initially bare AlN(10-10), after adsorbing 2.2 H per nm², 0.93 nm² cell / RPBE//r2SCAN+rVV10 / shift of the vacuum level from the unmodified surface (against the potential deep in the slab) 0.23 eV
GaN(0001), with OH on three in four of the top Ga atoms and H2O on the rest, after adsorbing 1.9 HCl per nm², 1.05 nm² cell / r2SCAN+rVV10 (remark: a rebuilt layer, which a real surface needn't reach; the polar slab has an unscreened field; the starting surface has a lower form) / shift of the vacuum level from the unmodified surface (against the potential deep in the slab) 0.59 eV
β-phase Si3N4(0001) with 6.0 NH2 and 6.0 NH per nm² and 4.0 HF per nm² adsorbed on it, 1.50 nm² cell / HSE06//r2SCAN+rVV10 / shift of the vacuum level from the unmodified surface (against the potential deep in the slab) 0.73 eV
HF-dosed m-HfO2(-111), initially clean, at an uptake of 10.7 HF nm⁻², 1.31 nm² cell / HSE06//r2SCAN+rVV10 (remark: a rebuilt layer, which a real surface needn't reach) / shift of the vacuum level from the unmodified surface (against the potential deep in the slab) 0.63 eV
structurally rearranged fluorine-bearing amorphous Al2O3 with 3.6 oxygen atoms per square nanometer each replaced by 2 F, 1.11 nm² cell / RPBE//r2SCAN+rVV10 (remark: a rebuilt layer, which a real surface needn't reach; one patch of a glass that a learned potential made) / shift of the vacuum level from the unmodified surface (against the potential deep in the slab) 0.30 eV
Si(111) with one H on every top Si atom after H→F exchange of 7.8 per nm², 1.15 nm² cell / rev-vdW-DF2//r2SCAN+rVV10 (remark: r2SCAN+rVV10 missed its lab check on level shifts) / shift of the vacuum level from the unmodified surface (against the potential deep in the slab) 1.85 eV
TiO2(110) (rutile, initially clean) following 1:2 O-to-F exchange of 1.7 O/nm², 1.15 nm² cell / rev-vdW-DF2//r2SCAN+rVV10 (remark: a rebuilt layer, which a real surface needn't reach; sensitive to the slab's thickness) / shift of the vacuum level from the unmodified surface (against the potential deep in the slab) 0.60 eV
initially bare monoclinic ZrO2(-111), after replacing 5.3 O per nm² by 2 Br each, 1.33 nm² cell / r2SCAN+rVV10 (remark: a rebuilt layer, which a real surface needn't reach) / shift of the vacuum level from the unmodified surface (against the potential deep in the slab) 1.95 eV